## trigonal Fr₃RbNa₂Bi₂ (#156)
r²SCAN+rVV10 results
electron effective mass for density of states calculations: 0.094 mₑ
effective density of states at the conduction band edge at 300 K: 7.3e+17 cm^-3
energy separation to the next conduction band: 1.61 eV
effective mass (holes): 3.2 mₑ
DOS effective mass m*_DOS (holes): 5.3 mₑ
hole effective density of states (Nv) at 300 K: 3.1e+20 cm^-3

## monoclinic Sr₅V₂N₆ (#15)
r2SCAN results
electron effective mass for density of states calculations: 2.6 mₑ
effective density of states at the conduction band edge at 300 K: 1.1e+20 cm^-3
energy separation to the next conduction band: 0.12 eV
effective mass (holes): 2.9 mₑ
DOS effective mass m*_DOS (holes): 3.8 mₑ
hole effective density of states (Nv) at 300 K: 1.9e+20 cm^-3

## tetragonal Sr₅Bi₂O₂ (#123)
r²SCAN+rVV10 results
electron effective mass for density of states calculations: 0.33 mₑ
effective density of states at the conduction band edge at 300 K: 4.8e+18 cm^-3
energy separation to the next conduction band: 0.49 eV
effective mass (holes): 0.30 mₑ
DOS effective mass m*_DOS (holes): 0.64 mₑ
hole effective density of states (Nv) at 300 K: 1.3e+19 cm^-3

## tetragonal Ir₄Ge₅ (#116)
r2SCAN results
electron effective mass for density of states calculations: 0.67 mₑ
effective density of states at the conduction band edge at 300 K: 1.4e+19 cm^-3
energy separation to the next conduction band: 0.08 eV
effective mass (holes): 0.31 mₑ
DOS effective mass m*_DOS (holes): 1.2 mₑ
hole effective density of states (Nv) at 300 K: 3.3e+19 cm^-3

## monoclinic Rb₃Pb₂US₆ (#12)
r²SCAN+rVV10 results
electron effective mass for density of states calculations: 2.1 mₑ
effective density of states at the conduction band edge at 300 K: 7.7e+19 cm^-3
energy difference from the first conduction band to the next with the same spin: 0.01 eV
absolute energy difference between the majority- and minority-spin conduction band edges: 0.32 eV
DOS effective mass m*_DOS (holes): 22 mₑ
hole effective density of states (Nv) at 300 K: 2.7e+21 cm^-3

## monoclinic Li₂Pb₃USe₆ (#12)
r²SCAN+rVV10 results
electron effective mass for density of states calculations: 10 mₑ
effective density of states at the conduction band edge at 300 K: 8.4e+20 cm^-3
energy difference from the first conduction band to the next with the same spin: 0.00 eV
effective mass (holes): 0.69 mₑ
DOS effective mass m*_DOS (holes): 0.61 mₑ
hole effective density of states (Nv) at 300 K: 1.2e+19 cm^-3

## monoclinic PdP₂O₆ (#15)
r2SCAN results
electron effective mass for density of states calculations: 5.3 mₑ
effective density of states at the conduction band edge at 300 K: 3.1e+20 cm^-3
energy separation to the next conduction band: 0.06 eV
effective mass (holes): 7.9 mₑ
DOS effective mass m*_DOS (holes): 17 mₑ
hole effective density of states (Nv) at 300 K: 1.7e+21 cm^-3

## SrCa2IrO5 (Immm)
r2SCAN results
electron effective mass for density of states calculations: 6.8 mₑ
effective density of states at the conduction band edge at 300 K: 4.4e+20 cm^-3
energy difference from the first conduction band to the next with the same spin: 0.05 eV
effective mass (holes): 0.51 mₑ
DOS effective mass m*_DOS (holes): 2.5 mₑ
hole effective density of states (Nv) at 300 K: 1e+20 cm^-3

## WICl3 (C2/c)
r²SCAN+U+rVV10 results
electron effective mass for density of states calculations: 6.9 mₑ
effective density of states at the conduction band edge at 300 K: 4.6e+20 cm^-3
energy difference from the first conduction band to the next with the same spin: 0.02 eV
effective mass (holes): 6.3 mₑ
DOS effective mass m*_DOS (holes): 4.6 mₑ
hole effective density of states (Nv) at 300 K: 2.5e+20 cm^-3

## triclinic Cu₃OF₅ (#2)
r2SCAN results
electron effective mass for density of states calculations: 9.6 mₑ
effective density of states at the conduction band edge at 300 K: 7.4e+20 cm^-3
energy difference from the first conduction band to the next with the same spin: 0.01 eV
effective mass (holes): 6.7 mₑ
DOS effective mass m*_DOS (holes): 7.6 mₑ
hole effective density of states (Nv) at 300 K: 5.3e+20 cm^-3

## tetragonal RbInNpCl₆ (#102)
r²SCAN+rVV10 results
electron effective mass for density of states calculations: 15 mₑ
effective density of states at the conduction band edge at 300 K: 1.5e+21 cm^-3
energy difference from the first conduction band to the next with the same spin: 0.00 eV
absolute energy difference between the majority- and minority-spin conduction band edges: 0.55 eV
effective mass (holes): 3.3 mₑ
DOS effective mass m*_DOS (holes): 2.7 mₑ

## monoclinic C₁₂H₃₂N₂O₉ (#5)
r²SCAN+rVV10 results
electron effective mass for density of states calculations: 3.9 mₑ
effective density of states at the conduction band edge at 300 K: 1.9e+20 cm^-3
energy separation to the next conduction band: 0.14 eV
effective mass (holes): 16 mₑ
DOS effective mass m*_DOS (holes): 10 mₑ
hole effective density of states (Nv) at 300 K: 8.4e+20 cm^-3

## AlNS2Cl6 (P21/m)
r²SCAN+rVV10 results
electron effective mass for density of states calculations: 8.2 mₑ
effective density of states at the conduction band edge at 300 K: 5.9e+20 cm^-3
energy separation to the next conduction band: 0.00 eV
effective mass (holes): 7.2 mₑ
DOS effective mass m*_DOS (holes): 6.1 mₑ
hole effective density of states (Nv) at 300 K: 3.7e+20 cm^-3

## tetragonal K₃SeBrF₆ (#127)
r2SCAN results
electron effective mass for density of states calculations: 4.6 mₑ
effective density of states at the conduction band edge at 300 K: 2.5e+20 cm^-3
energy separation to the next conduction band: 0.00 eV
effective mass (holes): 13 mₑ
DOS effective mass m*_DOS (holes): 9.6 mₑ
hole effective density of states (Nv) at 300 K: 7.4e+20 cm^-3

## CaZr(SO4)3 (R3c)
r2SCAN results
electron effective mass for density of states calculations: 11 mₑ
effective density of states at the conduction band edge at 300 K: 8.8e+20 cm^-3
energy separation to the next conduction band: 0.00 eV
effective mass (holes): 14 mₑ
DOS effective mass m*_DOS (holes): 16 mₑ
hole effective density of states (Nv) at 300 K: 1.6e+21 cm^-3

## tetragonal Rb₃ReH₈ (#121)
r2SCAN results
electron effective mass for density of states calculations: 0.95 mₑ
effective density of states at the conduction band edge at 300 K: 2.3e+19 cm^-3
energy separation to the next conduction band: 0.52 eV
effective mass (holes): 13 mₑ
DOS effective mass m*_DOS (holes): 20 mₑ
hole effective density of states (Nv) at 300 K: 2.3e+21 cm^-3

## O3-NaScO2 (R-3m)
r2SCAN results
electron effective mass for density of states calculations: 2.8 mₑ
effective density of states at the conduction band edge at 300 K: 1.1e+20 cm^-3
energy separation to the next conduction band: 1.92 eV
effective mass (holes): 1.8 mₑ
DOS effective mass m*_DOS (holes): 4.2 mₑ
hole effective density of states (Nv) at 300 K: 2.1e+20 cm^-3

## rhombohedral Na₂TlAsBr₆ (#146)
r²SCAN+rVV10 results
electron effective mass for density of states calculations: 5.8 mₑ
effective density of states at the conduction band edge at 300 K: 3.5e+20 cm^-3
energy separation to the next conduction band: 0.00 eV
effective mass (holes): 0.62 mₑ
DOS effective mass m*_DOS (holes): 0.59 mₑ
hole effective density of states (Nv) at 300 K: 1.1e+19 cm^-3

## rhombohedral CsTl₂SbBr₆ (#146)
r²SCAN+rVV10 results
electron effective mass for density of states calculations: 5.7 mₑ
effective density of states at the conduction band edge at 300 K: 3.4e+20 cm^-3
energy separation to the next conduction band: 0.10 eV
effective mass (holes): 3.2 mₑ
DOS effective mass m*_DOS (holes): 3.5 mₑ
hole effective density of states (Nv) at 300 K: 1.6e+20 cm^-3

## teschemacherite (NH₄HCO₃)
r²SCAN+rVV10 results
electron effective mass for density of states calculations: 0.66 mₑ
effective density of states at the conduction band edge at 300 K: 1.3e+19 cm^-3
energy separation to the next conduction band: 0.44 eV
effective mass (holes): 4.7 mₑ
DOS effective mass m*_DOS (holes): 12 mₑ
hole effective density of states (Nv) at 300 K: 1.1e+21 cm^-3

## monoclinic Cs₂La₂PaSe₆ (#12)
r²SCAN+rVV10 results
electron effective mass for density of states calculations: 5.3 mₑ
effective density of states at the conduction band edge at 300 K: 3.1e+20 cm^-3
energy difference from the first conduction band to the next with the same spin: 0.00 eV
absolute energy difference between the majority- and minority-spin conduction band edges: 0.08 eV
DOS effective mass m*_DOS (holes): 13 mₑ
hole effective density of states (Nv) at 300 K: 1.2e+21 cm^-3

## trigonal RbK₂YbV₂O₈ (#164)
r2SCAN results
electron effective mass for density of states calculations: 11 mₑ
effective density of states at the conduction band edge at 300 K: 8.9e+20 cm^-3
energy difference from the first conduction band to the next with the same spin: 2.44 eV
absolute energy difference between the majority- and minority-spin conduction band edges: 2.44 eV
effective mass (holes): 17 mₑ
DOS effective mass m*_DOS (holes): 14 mₑ

## rhombohedral PtP₂S₆ (#146)
r²SCAN+rVV10 results
electron effective mass for density of states calculations: 5.3 mₑ
effective density of states at the conduction band edge at 300 K: 3.1e+20 cm^-3
energy separation to the next conduction band: 0.30 eV
effective mass (holes): 2.5 mₑ
DOS effective mass m*_DOS (holes): 10 mₑ
hole effective density of states (Nv) at 300 K: 8.1e+20 cm^-3

## monoclinic LiCa₂LaTe₄ (#10)
r²SCAN+rVV10 results
electron effective mass for density of states calculations: 0.68 mₑ
effective density of states at the conduction band edge at 300 K: 1.4e+19 cm^-3
energy separation to the next conduction band: 1.36 eV
effective mass (holes): 0.75 mₑ
DOS effective mass m*_DOS (holes): 0.92 mₑ
hole effective density of states (Nv) at 300 K: 2.2e+19 cm^-3

## MgMnSnO4 (Imma)
r²SCAN+U results
electron effective mass for density of states calculations: 0.32 mₑ
effective density of states at the conduction band edge at 300 K: 4.5e+18 cm^-3
energy difference from the first conduction band to the next with the same spin: 2.51 eV
effective mass (holes): 3.8 mₑ
DOS effective mass m*_DOS (holes): 8.1 mₑ
hole effective density of states (Nv) at 300 K: 5.8e+20 cm^-3

## InTi2Br8 (C2/m)
r²SCAN+U+rVV10 results
electron effective mass for density of states calculations: 3.5 mₑ
effective density of states at the conduction band edge at 300 K: 1.6e+20 cm^-3
energy difference from the first conduction band to the next with the same spin: 0.50 eV
effective mass (holes): 2.5 mₑ
DOS effective mass m*_DOS (holes): 6.6 mₑ
hole effective density of states (Nv) at 300 K: 4.2e+20 cm^-3

## orthorhombic K₅CrO₄F₂ (#38)
r²SCAN+U results
electron effective mass for density of states calculations: 4.1 mₑ
effective density of states at the conduction band edge at 300 K: 2.1e+20 cm^-3
energy difference from the first conduction band to the next with the same spin: 1.46 eV
absolute energy difference between the majority- and minority-spin conduction band edges: 0.83 eV
effective mass (holes): 21 mₑ
DOS effective mass m*_DOS (holes): 12 mₑ

## monoclinic SrAlH₄I (#12)
r2SCAN results
electron effective mass for density of states calculations: 0.72 mₑ
effective density of states at the conduction band edge at 300 K: 1.5e+19 cm^-3
energy separation to the next conduction band: 0.44 eV
effective mass (holes): 1.6 mₑ
DOS effective mass m*_DOS (holes): 3.5 mₑ
hole effective density of states (Nv) at 300 K: 1.7e+20 cm^-3

## monoclinic CsRbCoBr₄ (#11)
r²SCAN+U+rVV10 results
electron effective mass for density of states calculations: 14 mₑ
effective density of states at the conduction band edge at 300 K: 1.4e+21 cm^-3
energy difference from the first conduction band to the next with the same spin: 0.01 eV
effective mass (holes): 4.6 mₑ
DOS effective mass m*_DOS (holes): 6.8 mₑ
hole effective density of states (Nv) at 300 K: 4.4e+20 cm^-3

## rhombohedral AcMgPbI (#166)
r²SCAN+rVV10 results
electron effective mass for density of states calculations: 1.2 mₑ
effective density of states at the conduction band edge at 300 K: 3.2e+19 cm^-3
energy separation to the next conduction band: 0.21 eV
effective mass (holes): 1.5 mₑ
DOS effective mass m*_DOS (holes): 2.5 mₑ
hole effective density of states (Nv) at 300 K: 1e+20 cm^-3

## monoclinic Li₅GaGe₂O₈ (#4)
r2SCAN results
electron effective mass for density of states calculations: 0.48 mₑ
effective density of states at the conduction band edge at 300 K: 8.3e+18 cm^-3
energy separation to the next conduction band: 1.21 eV
effective mass (holes): 12 mₑ
DOS effective mass m*_DOS (holes): 11 mₑ
hole effective density of states (Nv) at 300 K: 9.5e+20 cm^-3

## NdCuS2 (P21/c)
r2SCAN results
electron effective mass for density of states calculations: 0.52 mₑ
effective density of states at the conduction band edge at 300 K: 9.3e+18 cm^-3
energy separation to the next conduction band: 0.86 eV
effective mass (holes): 0.72 mₑ
DOS effective mass m*_DOS (holes): 0.93 mₑ
hole effective density of states (Nv) at 300 K: 2.3e+19 cm^-3